Computed values

We ran RPBE on a (113) slab of Ce2CoCuGe4 in Amm2, orthorhombic and found that its DFT-RPBE adsorption energy E_ads of O is -1.01 eV, its *CO adsorption energy ΔE from RPBE is -1.42 eV and its RPBE ΔΔE_ads (O − CO) is 0.41 eV.
When a (001) slab of caesium ferrate (Cs2FeO4) in Pnma, orthorhombic is calculated with RPBE (remark: relaxed again to a c axis 7% longer than its try's), the DFT-RPBE adsorption energy E_ads of O is 3.23 eV, the DFT-RPBE adsorption energy E_ads of Cl is 0.40 eV and the oxygen adsorption energy minus chlorine adsorption energy calculated with the RPBE functional is 2.83 eV.